Formula  Space group  System  Functional  Remark  Result
Ge5S3Te2  C2/m  -  r2SCAN  -  computed smallest direct gap 0.387 eV
RhTeS2  C2/m  +2.4% biaxial strain in the (001) plane  HISS  -  lowest optical phonon at the zone centre (negative if imaginary) -34.23 cm⁻¹
K$_{2}$LaYO$_{4}$  P2/m, No. 10  shear strain of +3.38% between the [010] and [001] directions  r2SCAN+D3(BJ)  -  static dielectric constant 16
In$_{2}$SiGeO$_{6}$  P31m, No. 157  -  HLE16  -  hole mass (harmonic mean over directions) 1.183 m_e
tetragonal iron disilicide  -  +1% [001] uniaxial strain  r2SCAN  without LO-TO splitting  highest zone-center phonon 540 cm-1
YInN$_{2}$  Pmn2$_{1}$, No. 31  -  PET-MAD-S 1.6 (machine-learned potential)  without LO-TO splitting  highest zone-center phonon 568 cm-1
Pb$_{3}$Cl$_{3}$I$_{2}$Br  R3, No. 146  -  rVV10  -  bulk modulus 18 GPa
NiSnF$_{6}$  R-3, No. 148  external pressure of 5 GPa  HSEsol  -  magnetic moment 0.2 μB/atom